First-principles data

We ran optB86b-vdW on monolayer ZrSSe on monolayer ZrSe2, Se-Zr-S from the bottom, in AbC CbA stacking (stacking order: bottom → top, anions: uppercase, in-plane lattices: strained to match) (remark: not checked against measurements) and found that its potential step (top vacuum minus bottom vacuum) is 65.4 mV. When a PtSe2-supported SnSSe layer (S-Sn-Se bottom to top) in the registry halfway between AbC AcB and AbC BaC (stacking order: bottom → top, anions: uppercase, in-plane lattices: strained to match) is calculated with HSE06-D3(BJ) on r2SCAN+rVV10 geometries (remark: not checked against measurements), the potential step (top vacuum minus bottom vacuum) is 354.4 mV. We ran rev-vdW-DF2 on a SnSe2-supported ZrSSe layer (S-Zr-Se bottom to top) in the registry halfway between AbC AcB and AbC BaC (stacking order: bottom → top, anions: uppercase, in-plane lattices: strained to match) (remark: not checked against measurements) and found that its potential step (top vacuum minus bottom vacuum) is -110.3 mV. We ran rev-vdW-DF2 on a bilayer of GaSe-type GaInSe2 (Se-Ga-In-Se from the bottom) on SnSe2 in AbC AbbA stacking (stacking order: bottom → top, anions: uppercase, in-plane lattices: strained to match) (remark: not checked against measurements) and found that its potential step (top vacuum minus bottom vacuum) is -103.9 mV, its ω_shear (rigid layers) is 16.3 1/cm and its rigid-layer breathing mode frequency is 24.8 1/cm. We ran HSE06-D3(BJ) on r2SCAN+rVV10 geometries on a PtS2-supported PtSSe layer (Se-Pt-S upward) in AbC AcB registry (stacking order: bottom → top, anions: uppercase, in-plane lattices: strained to match) (remark: not checked against measurements) and found that its potential step (top vacuum minus bottom vacuum) is -574.8 mV. We ran rev-vdW-DF2 on SnSSe(S-Sn-Se)/SnS2 in AbC BcA stacking, SnSSe on top and its atoms listed from the bottom (stacking order: bottom → top, anions: uppercase, in-plane lattices: strained to match) (remark: not checked against measurements) and found that its potential step (top vacuum minus bottom vacuum) is 330.2 mV, its ω_shear (rigid layers) is 15.9 1/cm and its rigid-layer breathing mode frequency is 30.8 1/cm. When a bilayer of GaSe-type Ga2SSe (Se-Ga-Ga-S from the bottom) on SnS2 midway between AbC AccA and AbC BaaB stacking (stacking order: bottom → top, anions: uppercase, in-plane lattices: strained to match) is calculated with HSE06-D3(BJ) on r2SCAN+rVV10 geometries (remark: not checked against measurements), the potential step (top vacuum minus bottom vacuum) is -195.3 mV. When a bilayer of SnSSe (S-Sn-Se from the bottom) on HfSe2 in AbC BaC stacking (sites lettered from the bottom, anions in capitals, strained to a common lattice) is calculated with HSE06-D3(BJ) on r2SCAN+rVV10 geometries (remark: not checked against measurements), the potential step (top vacuum minus bottom vacuum) is 234.1 mV. We ran optB86b-vdW on AbC/AbC-stacked HfSSe over HfS2 (Se, Hf and S planes from the bottom up) (stacking order: bottom → top, anions: uppercase, in-plane lattices: strained to match) (remark: not checked against measurements) and found that its potential step (top vacuum minus bottom vacuum) is -13.3 mV, its ω_shear (rigid layers) is 16.6 1/cm and its rigid-layer breathing mode frequency is 31.0 1/cm. We ran HSE06-D3(BJ) on r2SCAN+rVV10 geometries on a bilayer of H-MoSeTe (Se-Mo-Te from the bottom) in AbA CbC stacking (site order: bottom to top, uppercase = anion) (remark: not checked against measurements) and found that its potential step (top vacuum minus bottom vacuum) is 1483.7 mV. We ran optB86b-vdW on a bilayer of GaSe-type In2SeTe (Se-In-In-Te from the bottom) in AbbA CaaC stacking (sites lettered from the bottom, anions in capitals) (remark: not checked against measurements) and found that its potential step (top vacuum minus bottom vacuum) is 517.0 mV, its ω_shear (rigid layers) is 12.0 1/cm and its rigid-layer breathing mode frequency is 21.6 1/cm. We ran rev-vdW-DF2 on a 3-layer stack of α-In2Se3-type In2S3 (fourfold side up) in AcBbA BaCcB CbAaC stacking (site order: bottom to top, uppercase = anion) (remark: not checked against measurements; rough, as the gap is nearly or fully closed) and found that its potential step (top vacuum minus bottom vacuum) is 2777.4 mV and its OOP 2D polarization (positive when pointing up) is 24.592 pC/m. When a GaS multilayer of 4 layers with stacking sequence AbbA, BccB, CbbC, BaaB (site order: bottom to top, uppercase = anion) is calculated with HSE06-D3(BJ) on r2SCAN+rVV10 geometries (remark: not checked against measurements), the potential step (top vacuum minus bottom vacuum) is -13.7 mV and the OOP 2D polarization (positive when pointing up) is -0.121 pC/m. When a parallel bilayer of H-WTe2 on GaS in AbbA AbA stacking (sites lettered from the bottom, anions in capitals, strained to a common lattice) is calculated with rev-vdW-DF2 (remark: not checked against measurements), the potential step (top vacuum minus bottom vacuum) is 4.2 mV. We ran rev-vdW-DF2 on a bilayer of GaSe-type GaInS2 (S-In-Ga-S from the bottom) on SnSe2 in AbC AccA stacking (sites lettered from the bottom, anions in capitals, strained to a common lattice) (remark: not checked against measurements) and found that its potential step (top vacuum minus bottom vacuum) is 270.2 mV, its ω_shear (rigid layers) is 14.2 1/cm and its rigid-layer breathing mode frequency is 27.6 1/cm. We ran rev-vdW-DF2 on an antiparallel ZnBr2 bilayer built from CdI2-type layers, AbC AcB stacked (site order: bottom to top, uppercase = anion) (remark: not checked against measurements) and found that its potential step (top vacuum minus bottom vacuum) is 6.3 mV, its ω_shear (rigid layers) is 13.4 1/cm, its rigid-layer breathing mode frequency is 28.1 1/cm and its site-averaged interlayer electrostatic potential difference φ_upper − φ_lower is 6.6 mV. We ran optB86b-vdW on a bilayer of GaSe-type Ga2SeTe (Se-Ga-Ga-Te from the bottom) on ZrSe2 in AbC BccB stacking (stacking order: bottom → top, anions: uppercase, in-plane lattices: strained to match) (remark: not checked against measurements; rough, as the gap is nearly or fully closed) and found that its potential step (top vacuum minus bottom vacuum) is 387.6 mV, its ω_shear (rigid layers) is 10.8 1/cm and its rigid-layer breathing mode frequency is 27.1 1/cm. When a vdW heterojunction of 1L MgBr2 on 1L HfSe2 with antiparallel AbC-AcB stacking order (stacking order: bottom → top, anions: uppercase, in-plane lattices: strained to match) is calculated with rev-vdW-DF2 (remark: not checked against measurements), the potential step (top vacuum minus bottom vacuum) is 133.1 mV, the ω_shear (rigid layers) is 14.3 1/cm and the rigid-layer breathing mode frequency is 29.6 1/cm.